Computed values

According to r2SCAN, LiTaO3 [R3c] (LiNbO3 prototype, fully relaxed shear in the (0001)[2-1-10] slip system) has a true shear stress at a shear strain of 15.8% of 9.35 GPa and a true shear stress at a shear strain of 17.5% of 8.67 GPa. At the r2SCAN+rVV10 level, C [P63/mmc] (layered graphitic form, fully relaxed shear deformation on the (0001)[1-100] slip system) (remark: so low a stress is rough, and there may be a later peak; past the peak, where the crystal may have given way) shows a true shear stress at a shear strain of 7% of 0.19 GPa. According to r2SCAN, HfO2 [P21/c] (baddeleyite structure, a < b < c, β = 100°, (011)[-100] shear, all other stress components relaxed) has a true shear stress at a shear strain of 17.5% of 16.5 GPa. At the PBEsol level, AlN [P63mc] (wurtzite structure, in shear on (10-10) along [-12-10], other stresses relaxed) shows a true shear stress at a shear strain of 21% of 16.8 GPa and a true shear stress at a shear strain of 24.5% of 16.4 GPa. At the RPBE level, Ru [P63/mmc] ((0001)[1-100] shear at a constant hydrostatic pressure of 4 GPa, other stress components relaxed, stress and strain relative to the hydrostatic state) shows a true shear stress at a shear strain of 17.5% of 9.12 GPa. At the r2SCAN level, Ta [Im-3m] ((112)[-1-11] shear at a constant hydrostatic pressure of 8 GPa, other stress components relaxed, stress and strain relative to the hydrostatic state) (remark: past the first instability in r2SCAN) shows a true shear stress at a shear strain of 17.5% of 7.00 GPa, a true shear stress at a shear strain of 19.5% of 7.06 GPa, a true shear stress at a shear strain of 21% of 7.04 GPa, a true shear stress at a shear strain of 22.8% of 6.86 GPa and a true shear stress at a shear strain of 24.5% of 6.33 GPa. According to r2SCAN, Rh [Fm-3m] ((111)[11-2] shear at a constant hydrostatic pressure of 8 GPa, other stress components relaxed, stress and strain relative to the hydrostatic state) has a true shear stress at a shear strain of 1.4% of 2.16 GPa, a true shear stress at a shear strain of 3.5% of 5.19 GPa, a true shear stress at a shear strain of 7% of 9.44 GPa, a true shear stress at a shear strain of 10.5% of 12.4 GPa, a true shear stress at a shear strain of 12.2% of 13.3 GPa and a true shear stress at a shear strain of 14% of 13.6 GPa. At the PBEsol level, Cu [Fm-3m] (under (111)[-1-12] shear, all other stress components relaxed) (remark: past the first instability in r2SCAN) shows a true shear stress at a shear strain of 14% of 7.30 GPa, a true shear stress at a shear strain of 17.5% of 8.85 GPa, a true shear stress at a shear strain of 21% of 9.94 GPa, a true shear stress at a shear strain of 24.5% of 10.5 GPa, a true shear stress at a shear strain of 28% of 10.6 GPa and a true shear stress at a shear strain of 31.5% of 10.3 GPa.